Simulation summary

Au$_{2}$SnF$_{8}$ (space group P$\bar{1}$, triclinic), temperature: 300 by HSE06+D3 -> lattice thermal conductivity along the most conductive direction at room temperature from the Boltzmann transport equation with HSE06 1.91 W/m·K, isotropic average of κ$_{l}$ at room temperature in the absence of isotopic disorder (HSE06 Boltzmann transport calculation) 1.41 W/m·K, fractional four-phonon scattering rate Γ$_{4}$/Γ$_{tot}$ of heat-carrying phonons at room temperature from the HSE06 Boltzmann transport equation (BTE) 32.3 %, phonon mean free path at which the normalized cumulative κ$_{L}$ reaches 0.5 (BTE with HSE06, T = 300 K) 6.9 nm, phonon thermal conductivity along a at room temperature from the BTE with HSE06 force constants 1.74 W/m·K, lattice thermal conductivity along the b axis at room temperature from the Boltzmann transport equation with HSE06 1.02 W/m·K
NaCdSn (space group Imm2, orthorhombic) by r2SCAN -> density ρ 5.41 g cm⁻³, energy relative to competing phases -9 meV/atom, atomisation energy per atom 2.01 eV/atom, D(E$_{F}$) 0.23 per eV per atom
Cu$_{2}$SiS$_{3}$ (space group Cmc2$_{1}$, orthorhombic), temperature: 600, carriers: holes, doping: 19 by r2SCAN -> AMSET-calculated p-type mobility at 600 K along the axis with the second-highest mobility 28 cm2/V·s, POP share of the total hole scattering rate at 600 K (pure crystal) 94 %, polar optical phonon scattering rate of holes in the pure crystal at 600 K 57.0 per ps, AMSET-calculated mobility at 600 K for a hole concentration of 10¹⁹ cm⁻³ 18 cm2/V·s, p-type conductivity at p = 10¹⁹ cm⁻³ and 600 K (AMSET) 29 S/cm, AMSET best-axis power factor S²σ at optimal hole doping at 600 K 19.9 μW/(cm K²)
AgHg2SbF6 (space group P-31m) by r2SCAN+rVV10 -> formation energy from the elements -1.82 eV/atom
Sc$_{2}$SiI$_{2}$ (space group R$\bar{3}$m, rhombohedral) by r2SCAN+D4 -> net spin moment 0.00 μB per atom
P$_{2}$Te$_{2}$O$_{9}$ (space group Cc, monoclinic) by r2SCAN+rVV10 -> net spin moment 0.00 μB per atom
chalcopyrite CuAlTe$_{2}$ by Boltzmann equation in r2SCAN+rVV10 -> fractional contribution of intermode tunnelling to κ$_{ph}$ at room temperature from the phonon Boltzmann equation in r2SCAN 1.00 %, max/min LTC anisotropy at room temperature (DFT-r2SCAN + BTE) 1.03, r2SCAN BTE phonon thermal conductivity κ$_{ph}$ in the direction of poorest heat conduction at room temperature 10.71 W/m·K, mean fractional phonon linewidth ⟨Γ/ω⟩ at room temperature from vdW-corrected r²SCAN 0.9 %, average κ$_{L}$ at room temperature (BTE, r2SCAN) 10.94 W/m·K [expt.: thermal conductivity 0.0325 W/(cm K) (chalcopyrite)]
hexagonal BiPO$_{4}$ (space group P3$_{1}$21, trigonal) by r2SCAN -> density ρ 5.51 g cm⁻³, energy relative to competing phases 10 meV/atom, atomisation energy per atom 4.90 eV/atom [expt.: density 5.534 g/cm³ (ximengite, X-ray)]